According to r2SCAN+rVV10, an inhibitor layer of isopropanol (bound by iPrOH → C3H7O* + H*, opening a bond of the surface) on a-Si3N4 with an areal density of 4.3 per nm² for NH2 and 4.3 per nm² for NH (1.16 nm² cell, 0.9 molecules per nm²) (remark: one patch of a glass that a learned potential made; sensitive to the site; the slab has a lower form; this layer may not form) has a HOMO level of the slab relative to vacuum of -4.34 eV and a LUMO energy of the slab relative to the vacuum level of -0.68 eV.
According to HSE06 on r2SCAN geometries, an O atom (bonded to 2 In and 2 Zn; to 2 In and 1 Zn without the defect; 2.73 Å from the defect) at an O vacancy holding one H (charge -1; as H on metal; the missing O was bonded to 1 In, 1 Ga and 1 Zn; nearest metals Zn at 1.6 Å, In at 2.0 Å, Ga at 2.5 Å, Zn at 3.1 Å and Zn at 3.5 Å) in amorphous InGaZnO4 (cooled at 270 K/ps) (remark: such values missed their lab check; a learned potential made the glass; it may ionize in a larger cell; metals trap two of the electrons, and in HSE06 such forms are almost never as stable as charge +1; includes a lasting rearrangement of the glass) has a nuclear quadrupole coupling constant C_Q of ¹⁷O of 1.18 MHz.
According to r2SCAN on r2SCAN+rVV10 geometries, a surface Si atom (bonded to 3 O, and to C of the adsorbate; 1.4 Å below the adsorbate-free surface's top heavy atom) beside reacted MgCp2 (split into C5H5Mg (on O) and C5H5 (on Si)) on amorphous SiO2 after drying, with 1.4 free OH/nm² and exposed, strained Si centers (coverage 0.69 per nm²) (remark: one small patch, and a learned potential made the glass; the surface is metastable, as it has a lower form; other products may be lower) has a ground-state Bader charge of Si of 3.12 e and a Bader charge of Si with the core hole (hole charge included) of 2.96 e.
According to r2SCAN+rVV10, an unsupported 8-cation-layer (110) slab cleaved from ferroelectric o-Hf0.5Zr0.5O2 (Pca21) (polar axis c, Hf and Zr in alternate planes, with 4 H2O taken up on each face per 37 Å² cell) (remark: not checked against measurements; some molecules are loosely bound and turn easily; sensitive to the arrangement of H; the k-mesh can miss a band edge) has an ionisation energy I (mean of top and bottom faces) of 6.83 eV, an electron affinity E_vac − EC (avg. of both sides) of 2.12 eV and a calculated band-gap energy (counting any surface states) of 4.70 eV.